VCoRhCu (F-43m) by r2SCAN => volume 12 Å³ per atom